First-principles data

trigonal Ir7 Rh2 (P-31m)
functional: DFT (r2SCAN)
volume: 14.1 Å³/atom

Mg3ZnO4 (C2/m)
functional: rigid-ion Morse (force field)
volume: 9.4 Å³/atom

orthorhombic Al1 Cu1 Hf1 (Immm), same cell size and shape as HfCuZn
functional: hybrid DFT (HSE06)
theoretical bandgap energy: 0.00 eV

tetragonal B1 K1 Li2 N2 (I4/mmm)
functional: PET-OMAD-S+D3(BJ) (machine-learned potential)
isotropic shear modulus μ (Hill approximation): 33.92 GPa
Hill Young's modulus E_H: 87.50 GPa
elastic stiffness constant C11: 108.6 GPa
elastic stiffness constant C12: 67.88 GPa
elastic stiffness constant C13: 35.73 GPa
elastic stiffness constant C33: 128.8 GPa

orthorhombic In1 Ti1 (Pmma)
functional: PET-OMAD-S (machine-learned potential)
min. optical phonon freq. at Γ (imag. as negative): 52.47 cm^-1

hexagonal C1 Mo2 Zn2 (P6_3/mmc)
functional: BEEF-vdW
volume: 15.0 Å³/atom

trigonal Al1 As4 Ga3 (P3m1)
functional: DFT (r2SCAN)
min. optical phonon freq. at Γ (imag. as negative): 52.07 cm^-1
average κ_L at 300 K: 35.31 W m-1 K-1
lattice thermal conductivity κ_⊥ (normal to c) at 300 K: 38.81 W m-1 K-1
κ_l,avg (300 K, no isotope scattering): 35.95 W m-1 K-1

tetragonal Ca2 Cu1 In1 S4 (I-42m)
functional: DFT-PBEsol
remark: doubtful
static relative permittivity: 9.0